Simulation summary

DFT (r2SCAN) predicts that monoclinic CaLiNaI₄ (P2/m, #10) has a cell volume per atom of 35.7 Å3/atom.
r2SCAN+rVV10 gives CsCdAl2As3 (Ama2) a modulus of rigidity (G) of 22 GPa and an E of 57 GPa.